formula	case	functional	remark	result
amorphous InGaZnO4 of low density (4.75 g/cm³)	H atom (neighbours Ga at 1.53 Å (which has 3 O); nearest O at 2.73 and 2.89 Å; H at 2.00 Å) at an O vacancy holding two H (charge 0; as two H on metals; the missing O was bonded to 1 In, 1 Ga and 1 Zn; nearest metals Ga at 2.0 Å, Zn at 2.2 Å, In at 2.2 Å, Ga at 3.0 Å and Zn at 3.7 Å)	HSE06 on r2SCAN geometries	such values missed their lab check, which had only other elements; a learned potential made the glass	quadrupolar coupling C_Q(²H) 0.083 MHz; quadrupolar asymmetry 0.02
Y,Si-codoped polar orthorhombic (Pca2_1) ZrO2 with Y on 12.5% and Si on 6.25% of the cation sites and compensating vacancies on 3.12% of the O sites	zero stress, single Zr26Y4Si2O62 SQS, homogeneous polarization switching via Pbcm, O ions crossing the cation planes	LDA	the same calculation in r2SCAN+rVV10 missed its lab check; real films switch at far lower fields	intrinsic coercive field from max. dE/dP along the path, forward switching 18.6 MV/cm; intrinsic coercive field from the maximum slope of the switching path, backward 22.8 MV/cm